DFT results

Crystal & Space group & System & Theory & Remark & Calculated band gap in the photodiode [eV] \\
\hline
CaCd(CN$_2$)$_2$ & R$\bar{3}$m & wavelength: 248, thickness: 2000, diameter: 50, bias: 3, gap: HSE06, bands: semilocal & HSE06, with r²SCAN's spin-orbit correction & - & 4.14 \\
BaZn4Se5 & P-4m2 & wavelength: 355, thickness: 2000, diameter: 80, bias: 5, gap: HSE06, bands: semilocal & HSE06, with r²SCAN's spin-orbit correction & - & 2.07 \\
orthorhombic perovskite LaGaO$_3$ & - & wavelength: 193, thickness: 2000, diameter: 80, bias: 5, gap: HSE06, bands: semilocal & HSE06, with r²SCAN's spin-orbit correction & - & 5.45 \\
orthorhombic LaLuO$_3$ & - & - & HSE06, with r²SCAN's spin-orbit correction & - & 6.16 \\
BeIrSbS$_2$ & Pca2$_1$ & wavelength: 430, thickness: 500, diameter: 20, bias: 1.2, gap: HSE06, bands: semilocal & HSE06, with r²SCAN's spin-orbit correction & - & 2.33 \\
TlSbSeS & P-1 & - & HSE06, with r²SCAN's spin-orbit correction & - & 1.18 \\
MgSnN$_2$ & P$\bar{4}$m2 & wavelength: 470, thickness: 500, diameter: 20, bias: 1.2, gap: HSE06, bands: semilocal & HSE06, with r²SCAN's spin-orbit correction & - & 2.03 \\
Y$_2$GaSbO$_7$ & Imma & wavelength: 248, thickness: 2000, diameter: 50, bias: 3, gap: HSE06, bands: semilocal, shift: 0.22 & HSE06, with r²SCAN's spin-orbit correction and a shift set by hand & with an input set by hand & 4.57 \\
GaAl$_2$N$_3$ & Pnnm & wavelength: 193, thickness: 2000, diameter: 80, bias: 5, gap: HSE06, bands: semilocal & HSE06, with r²SCAN's spin-orbit correction & - & 4.65 \\
Se$_8$S & C2 & wavelength: 580, thickness: 500, diameter: 5, bias: 0, gap: HSE06, bands: semilocal & HSE06, with r²SCAN's spin-orbit correction & - & 1.70 \\
MgAl$_2$Te$_4$ & P$\bar{4}$2m & wavelength: 430, thickness: 400, diameter: 20, bias: 0.8, gap: HSE06, bands: semilocal & HSE06, with r²SCAN's spin-orbit correction & - & 2.16 \\
PbSn$_3$O$_8$ & P2 & wavelength: 355, thickness: 2000, diameter: 50, bias: 3, gap: HSE06, bands: semilocal, shift: 0.6 & HSE06, with r²SCAN's spin-orbit correction and a shift set by hand & with an input set by hand & 2.87 \\